crystal	symmetry	system	method	remark	result	experimental value
InGa3As4	P3m1	-	PBE	-	energy of formation -0.3 eV per atom	-
rhombohedral TiSiC2	#160	phosphorus replacing carbon (P_C) (next to 1 Si and 3 Ti), substitution level 1/14	MS2	doubtful: the moment doesn't fit the electron count, so bands are partly filled on this k-mesh	net spin moment of the cell 0.508 μB; largest spin moment on one atom 0.065 μB	-
trigonal VSiC2	#156	boron replacing silicon (B_Si) (site 2 of 2), substitution level 1/8	LDA	doubtful: it includes the strain energy of another functional's geometry	substitution energy 1.8 eV	-
orthorhombic WMo3S8	#25	chromium replacing molybdenum (Cr_Mo) (site 3 of 3), x_Cr = 8.33%	PBE+D3(BJ)	doubtful	computed widest gap near the Fermi level 0.706 eV; computed gap between filled and empty levels 0.706 eV	-
orthorhombic Sb2AsClBr2	#31	nanosheet, 2-layer stack	MACE-MPA-0+D3(BJ) (machine-learned potential)	doubtful: the cells may differ in a second way, such as a distortion that only some of them made, so their differences needn't come from the stated change	cleavage energy -0.4 J/m²	-
Ge3N4	P31c	neutral N interstitial, 28-atom cell	PBE+D3(BJ)	-	computed widest gap near the Fermi level 0.748 eV; computed gap between filled and empty levels 0.748 eV	-
GePbCSn	P3m1	-	PET-OMAD-S (machine-learned potential)	-	volume 23 Å³ per atom	-
cubic PbF2	#225	(111) slab, 6.9 Å slab	PBE	-	electron affinity 2.1 eV	-
cubic IrCoAl2	#225	(110) slab, 4.1 Å slab	r²SCAN	-	work function 4.9 eV	-
wurtzite AlAs	#186	(10-10) slab, 6.9 Å slab	r²SCAN	-	electron affinity 3.7 eV	AlAs (F-43m): electron affinity 3.5 eV (approximate value)
KNaAg2Se2	Cm	-	SevenNet-0 (machine-learned potential)	-	shear modulus (Hill average) 6.36 GPa; Young's modulus (Hill average) 16.88 GPa; highest zone-centre vibration of the computed cell 217.6 cm⁻¹	-
CdZnTe2	P-4m2	-	PBEsol	-	lattice constant a 4.413 Å; lattice constant c 6.306 Å; density 5.854 g/cm³; mean distance to the nearest neighbour 2.678 Å; mean distance from Zn to its 4 nearest neighbours 2.642 Å	-
TiNbAl6	C2/m	neutral H interstitial, 24-atom cell	LDA	-	largest shift of a host atom 0.083 Å	-
cubic CdHg3S4	#215	-	PBEsol	-	bulk modulus 61 GPa	-
Ti5Al2C3 MAX phase	-	neutral oxygen interstitial (O_i), periodic cell with 40 atoms	r²SCAN	-	density of states within about 0.4 eV of the Fermi level 0.304 states/eV per atom	-
orthorhombic PbSe	#63	nanosheet, 4-layer stack	rev-vdW-DF2	-	electron affinity 3.7 eV	PbSe (Fm-3m): electron affinity 4.2 eV